Calculated properties

Formula; Space group; Case; Method; Frequency of the lowest Γ-point optical mode (negative values denote imaginary frequencies) [cm⁻¹]
Zr3NbN4; Cmmm; -; PBEsol; 138.6
Ga2InAs3; I-4m2; -1.2% (001) biaxial strain; PET-OMAD-S (machine-learned potential); 51.21
AsAlNSb; P3m1; -; PET-OMAD-S (machine-learned potential); -195.7
Al4In2N5P; P3m1; -; PET-MAD-S 1.6 (machine-learned potential); 47.98
MnVAs2; P-3m1; -; PET-OMat-S (machine-learned potential); 180.3
SnNiAg2; Fm-3m; -; PBEsol; 107.2
W4S7Se; P3m1; +1.6% (0001) biaxial strain; PBE+D3(BJ); 18.90
Zn4TeSe3; R3m; -; MACE-MPA-0+D3(BJ) (machine-learned potential); 32.73
Nb2S3Se; P3m1; -; GFN1-xTB (tight binding); -46.94
VCu2LaBa2O8; P4/mmm; -; MACE-MPA-0 (machine-learned potential); -338.0
Zn3SSe2; I-4m2; -1% uniaxial strain along [001]; Stillinger-Weber (force field); 93.81
La2O2Te; I4/mmm; -; r2SCAN; 72.84
GaInSeTe; P-3m1; -; PBE+D3(BJ); 16.69
CaSrPCl; P4/mmm; -; WC; 92.68
GeSi3; R3m; -1% (0001) biaxial strain; Tersoff (force field); 146.7
NiRuSi4; P4/mmm; -; SevenNet-0 (machine-learned potential); 57.14